| crystal | case | method | remark | result |
|---|---|---|---|---|
| hexafluoroacetylacetone (enol) adsorbed on bare α-quartz SiO2(0001), closed by siloxane bridges | coverage 0.70 per nm², intact | r2SCAN+rVV10 | not checked against measurements | E<sub>slab</sub>+ads − E<sub>slab</sub> − E<sub>ads</sub>,free -0.57 eV |
| F* on a-InGaZnO<sub>4</sub>, OH density 6.9 nm⁻² | areal density of adsorbates: 0.86 nm⁻² | rev-vdW-DF2//r2SCAN+rVV10 | not checked against measurements; one small patch, and a learned potential made the glass; the surface is metastable, as it has a lower form | E<sub>slab</sub>+ads − E<sub>slab</sub> − E<sub>ads</sub>,free -2.65 eV; E<sub>ad</sub> referenced to 0.5 F<sub>2</sub> -1.48 eV |
| Sn(NMe2)4 adsorbed on a free sheet of graphene | coverage 0.77 per nm², intact | RPBE-D3//r2SCAN+rVV10 | not checked against measurements | E<sub>slab</sub>+ads − E<sub>slab</sub> − E<sub>ads</sub>,free -0.67 eV |
| WF6 adsorbed on bare monoclinic HfO2(001) | coverage 0.95 per nm², intact | ωB97M-V//r2SCAN+rVV10 | not checked against measurements; the surface is metastable, as it has a lower form; at best metastable, as a reacted form is lower in r2SCAN+rVV10; a bond of the surface opens | E<sub>slab</sub>+ads − E<sub>slab</sub> − E<sub>ads</sub>,free -3.79 eV |
| cyclo[CH<sub>2</sub>CH<sub>2</sub>CH<sub>2</sub>CH<sub>2</sub>CH<sub>2</sub>CH<sub>2</sub>CHCH] ring on Al-terminated CuAl<sub>2</sub>(001) (θ phase) | - | rev-vdW-DF2 | this method missed its lab check | chemisorption or physisorption energy (negative if bound) -1.20 eV; energy of formation from CH<sub>4</sub>(g) and H<sub>2</sub>(g) 5.66 eV |
| SiH<sub>3</sub>Cl on Cu(111) | - | optB88-vdW//rev-vdW-DF2 | the same calculation in rev-vdW-DF2 missed its lab check | chemisorption or physisorption energy (negative if bound) -0.27 eV; formation energy referenced to gas-phase SiH<sub>4</sub>, HCl and H<sub>2</sub> -1.06 eV |
| SiMe2(NMe2)2 adsorbed on hydroxylated rutile SnO2(110), with 4.7 terminal OH and 4.7 bridging OH per nm² | coverage 0.78 per nm², intact | ωB97M-V//r2SCAN+rVV10 | not checked against measurements; depends on the slab's thickness | E<sub>slab</sub>+ads − E<sub>slab</sub> − E<sub>ads</sub>,free -0.78 eV |
| Si-terminated hexagonal MoSi<sub>2</sub>(10-11) with adsorbed SiH<sub>3</sub>F | - | rev-vdW-DF2 | this method missed its lab check | chemisorption or physisorption energy (negative if bound) -0.26 eV; formation energy referenced to gas-phase HF, SiH<sub>4</sub> and H<sub>2</sub> -1.37 eV |
| β-Si<sub>3</sub>N<sub>4</sub>(0001) surface bearing 6.0 NH<sub>2</sub> and 6.0 NH per nm², with adsorbed CH<sub>3</sub>F | molecular adsorption, coverage 0.67 nm⁻² | rev-vdW-DF2//r2SCAN+rVV10 | not checked against measurements | E<sub>slab</sub>+ads − E<sub>slab</sub> − E<sub>ads</sub>,free -0.23 eV |
| InMe3 adsorbed on Ge(100)-(2×1), with one H on each dimer atom | coverage 0.78 per nm², intact | r2SCAN+rVV10 | not checked against measurements; at best metastable, as a reacted form is lower in r2SCAN+rVV10 | E<sub>slab</sub>+ads − E<sub>slab</sub> − E<sub>ads</sub>,free -0.56 eV |
| CH3CHNCH3 adsorbed on Si-terminated IrSi(011) (axes b < a < c) | - | rev-vdW-DF2 | this method missed its lab check | chemisorption or physisorption energy (negative if bound) -1.69 eV; formation energy referenced to gas-phase CH<sub>4</sub>, NH<sub>3</sub> and H<sub>2</sub> 1.76 eV |
| Si(OEt)4 adsorbed on bare Si0.5Ge0.5(100), with buckled dimers (p(2×2)) | molecular adsorption, coverage 0.82 nm⁻² | ωB97M-V//r2SCAN+rVV10 | the same calculation in r2SCAN+rVV10 missed its lab check; one random arrangement of the alloy | E<sub>slab</sub>+ads − E<sub>slab</sub> − E<sub>ads</sub>,free -1.93 eV |